Computed values

Neutral S_Ni (site 2 of 2) in Rb2Ni3S4 in Fmmm, No. 69 (36-atom cell, from the pure elements) was studied in r2SCAN meta-GGA, where its formation enthalpy equals 2.42 eV. Within r2SCAN meta-GGA, neutral v_Cu (site 2 of 3) in Cu5S4 in I-42m, No. 121 (36-atom cell, Cu-rich) (remark: doubtful: it includes the strain energy of another functional's geometry) is found to have a formation enthalpy of 1.36 eV. Within LAK, neutral v_Mg (site 2 of 5) in CaMg14Hf in P4/mmm, No. 123 (32-atom cell, from the pure elements) (remark: doubtful: it includes the strain energy of another functional's geometry) is found to have a formation enthalpy of 0.96 eV. Within r2SCAN+SOC, neutral v_Ca (12-fold site) in Ca3Pt2Ga9 in C2/m, No. 12 (28-atom cell, from the pure elements) (remark: doubtful: it includes the strain energy of another functional's geometry) is found to have a formation enthalpy of 2.27 eV. Neutral Bi_Ti (site 2 of 2) in Ti4GeC2Bi in P-6m2, No. 187 (32-atom cell, from the pure elements) was studied in HSE06 hybrid DFT (remark: doubtful: it includes the strain energy of another functional's geometry), where its formation enthalpy equals 6.00 eV. Within DFT (PBEsol), a neutral Pt vacancy in Co2PtNi3 in C2/m (36-atom cell, from the pure elements) is found to have a formation enthalpy of 2.18 eV. Within HSE06 hybrid DFT, a neutral Ge vacancy in MgLaPtGe2 in I-4m2 (25-atom cell, from the pure elements) (remark: doubtful: it includes the strain energy of another functional's geometry) is found to have a formation enthalpy of 1.44 eV. A neutral S vacancy (site 4 of 4) in Pb4Sn3S4Se3 in Cm (42-atom cell, from the pure elements) was studied in DFT-LDA (remark: doubtful: it includes the strain energy of another functional's geometry), where its formation enthalpy equals 2.59 eV. Within r2SCAN meta-GGA, neutral v_Ta in Ta2Pd9Zn in P4/mmm, No. 123 (24-atom cell, from the pure elements) is found to have a formation enthalpy of 2.81 eV. Within DFT (PBEsol), a neutral Ge vacancy in Ti2Pd9Ge in P4/mmm (48-atom cell, from the pure elements) is found to have a formation enthalpy of 2.40 eV. Within r2SCAN meta-GGA, neutral B_i in Mg2AuIn in P4/mmm, No. 123 (32-atom cell, from the pure elements) is found to have a formation enthalpy of 2.17 eV. Neutral v_Cs in Cs2HgClBr3 in Immm, No. 71 (35-atom cell, from the pure elements) was studied in r2SCAN meta-GGA, where its formation enthalpy equals 4.98 eV.